Simulation summary

Ca3N2 in R-3c
functional: rev-vdW-DF2
magnetization M: 0.00 Bohr magnetons per atom

FeMgCa3NaSi4O14 in P1, triclinic
functional: r2SCAN
D_calc: 3.02 g cm⁻³
energy relative to competing phases: 28 meV per atom
cohesion energy: 5.98 eV per atom

(1 1 0) Al4FeMn3 surface in P4/mmm, tetragonal
functional: r2SCAN
surface energy σ: 1.74 J/m²

Sc2SeS2 in Fddd, orthorhombic, temperature: 300, bands: hse06, carriers: holes, doping: 19
functional: strained cells' stresses (r2SCAN)
longitudinal modulus M passed to AMSET: 112 GPa